DFT results

Within r2SCAN ΔSCF on r2SCAN+rVV10 geometries, a surface Hf atom (bonded to 6 O; 1.7 Å below the adsorbate-free surface's top heavy atom) beside intact adsorbed hexafluoroacetylacetone (enol) on monoclinic HfO2(001) after amination, with bridge-bonded NH2 at 3.8 nm⁻² and bridge-bonded OH at 3.8 nm⁻² (areal coverage of 0.95 per square nanometer) (remark: its lab check passed, but had no case like this; the surface is metastable, as it has a lower form; at best metastable, as a reacted form is lower; a bond of the surface opens; less sure for a transition metal in a compound) is found to have a core-level Hf 4f7/2 binding-energy shift (relative to the substrate's own line) of 0.04 eV, an initial-state part of the Hf 4f7/2 shift (relative to the substrate's own line) of -0.12 eV and a final-state (screening) part of the Hf 4f7/2 shift (relative to the substrate's own line) of 0.16 eV.